r²SCAN+rVV10 gives C3H2N2O3 (P2_1/c, no. 14) a shortest H–N bond length of 1.03 Å and a shortest C–O bond length of 1.21 Å.